Computed values

- AgPdRhO4 (Imma), (011) surface, ending in half a plane of Pd over Ag: DFT-r2SCAN outer atoms move out from slab middle (Pd) 0.08 Å
- Zr2Ni2GaBi(001) slab (I-42d), top layer half a layer of Ni, then Zr: DFT-r2SCAN tensile surface stress averaged over directions 1.5 N/m
- tetragonal YC2 (I4/mmm), dilute O solute on C's site: DFT-r2SCAN heat of solution at saturation 3.24 eV, change of volume -0.3 Å³ per solute atom, strongest binding with a neighbouring vacancy 3.04 eV
- Ti4IrAg (P4/mmm), (101) surface, ending in Ti over Ti and IrAg: DFT-r2SCAN outer atoms move out from slab middle (Ti) -0.04 Å
- wurtzite boron monoarsenide(10-10) slab, top layer BAs, then BAs: DFT-r2SCAN empty surface states below conduction bottom 0.95 eV, tensile surface stress averaged over directions -0.3 N/m
- YBiO4 (P2/c), Bi and Y on each other's sites, charge: 0: DFT-r2SCAN energy to exchange two nearby atoms 1.58 eV
- α-beryllium dichloride (Ibam), missing beryllium atom (v_Be), in the growth limit that most favours this defect: r2SCAN+rVV10 with HSE06 band edges formation energy with Fermi level at valence band top (charge +2) 3.21 eV, formation energy with Fermi level at valence band top (charge +1) 2.93 eV, formation energy with Fermi level at valence band top (charge 0) 3.40 eV, formation energy with Fermi level at valence band top (charge -1) 5.16 eV, formation energy with Fermi level at valence band top (charge -2) 9.57 eV
- Sc3PtSi3(001) slab (Pnma), top layer Si, then Sc: DFT-r2SCAN surface energy 1.61 J/m²